strontium gallium oxide Sr$_5$Ga$_6$O$_{14}$ [P2$_1$/c, #14] by HSE06 -> computed electronic band gap 4.8 eV
indium sulfide InS [R3m, #160] by HSE06+D3 -> computed electronic band gap 1.7 eV; vs experiment: InS (orthorhombic, Pnnm): band gap = 2.07 eV (4.2 K)